Computed values

Calculations on β-zinc pyrovanadate [C2/m] with GGA-PBEsol yield a shortest distance from Zn to its first shell of neighbours of 1.991 Å and a longest distance from Zn to its first shell of neighbours of 2.276 Å.

Calculations on NaFeO2 [P41212] (started as P212121) with HSE (remark: not the ground state) yield a calculated band gap of 3.04 eV.